[DFT (PBE)] GeBi2Te4, freestanding sheet (remark: doubtful): E_vac − E_VBM = 4.63 eV
[DFT (PBE)] CdPbO2, freestanding sheet (remark: doubtful): E_vac − E_VBM = 3.91 eV
[DFT (PBE)] SnGeBi4Te8, sheet, +2.4% biaxial strain in its plane: E_vac − E_VBM = 5.13 eV
[DFT-LDA] SnPbSSe, freestanding sheet, in-plane strain: +2.25%, biaxial (remark: doubtful): E_vac − E_VBM = 4.18 eV
[HSE06@PBE] SnSb2S2Te2, sheet, +0.5% biaxial strain in its plane (remark: doubtful): E_vac − E_VBM = 4.76 eV
[r2SCAN meta-GGA] ZrPtS2Se2, freestanding sheet, uniaxial ε = +4.5% along the shortest lattice translation (remark: doubtful): E_vac − E_VBM = 6.16 eV
[DFT (PBE)] ZrMoS4, sheet, +1.2% biaxial strain in its plane: E_vac − E_VBM = 6.19 eV
[DFT (PBE)] As2Te3, freestanding sheet: E_vac − E_VBM = 4.44 eV
[DFT (PBEsol)] ordered W0.5Mo0.5S2, freestanding sheet: E_vac − E_VBM = 5.86 eV
[HSE06@PBE] ordered GeS0.5Se0.5, freestanding sheet, in-plane strain: +2%, biaxial: E_vac − E_VBM = 4.89 eV
[DFT-LDA] ordered Hf0.5Zr0.5S2, freestanding sheet, ε = +2.4% along the shortest lattice translation, zero transverse strain: E_vac − E_VBM = 6.54 eV
[DFT-LDA] HfSSe, freestanding sheet: E_vac − E_VBM = 5.93 eV
[DFT (PBE)] Hf2TiSe6, sheet, +2% uniaxial strain in its plane, at right angles to a shortest lattice vector: E_vac − E_VBM = 5.21 eV
[DFT (PBEsol)] BiIn2SbTe6, sheet, +2% uniaxial strain along a shortest lattice vector: E_vac − E_VBM = 5.25 eV
[r2SCAN meta-GGA] SnZr2TeS2Se3, sheet: E_vac − E_VBM = 5.59 eV
[DFT (PBE)] TiSnS4, sheet: E_vac − E_VBM = 6.32 eV
[HSEsol] Al6Se5S, freestanding sheet: E_vac − E_VBM = 6.53 eV
[HSE06@PBE] Na2H6SnS6, freestanding sheet: E_vac − E_VBM = 6.45 eV
[HSE06 hybrid DFT] AuGaBr4, freestanding sheet: E_vac − E_VBM = 6.29 eV
[DFT (PBEsol)] SnSO4, freestanding sheet, in-plane strain: -0.5%, biaxial: E_vac − E_VBM = 8.04 eV
[DFT (PBE)] ordered BiSbS0.5Te2.5, freestanding sheet (remark: doubtful): E_vac − E_VBM = 5.44 eV
[PBE0@PBE] PbSnO2, freestanding sheet, in-plane strain: +1.6%, biaxial: E_vac − E_VBM = 5.62 eV
[HSE03] PtSSe, freestanding sheet (remark: doubtful): E_vac − E_VBM = 6.85 eV
[HSE06@PBE] CdPb5O6, freestanding sheet: E_vac − E_VBM = 5.36 eV